First-principles data

Within HSE06 (partly with r2SCAN force constants) + T-matrix and Boltzmann transport, a beryllium atom occupying a carbon lattice site (BeC) in β-silicon carbide (1×10²⁰ cm⁻³ defects in the +4 charge state, Be displaced on relaxation into an interstitial–vacancy-like pair, without phonon–carrier scattering) (remark: the same calculation in r2SCAN missed its lab check on dopants that give free carriers; the defect's scattering is probably a little low; may not be converged in the phonon mesh; from a small supercell, whose images affect the defect strongly) is found to have a phonon thermal conductivity degradation (T = 300 K) of 57 % and a 300 K thermal resistivity rise due to defects of 2.5 m K/kW.